Simulation summary

crystal  symmetry  system  method  result
BaLi2SiO4  I-42m  -  MACE-MPA-0 (machine-learned potential)  bulk modulus 80 GPa
WSr2O4  I4/mmm  under biaxial strain of +1% in the (100) plane  vdW-DF3-opt2  near-Fermi-level density of states (DOS, window half-width ≈ 0.2 eV) 0.325 states/eV per atom; E(ε) − E(0) 1.658 meV per atom; average in-plane normal stress (+ tensile, − compressive) 2.173 GPa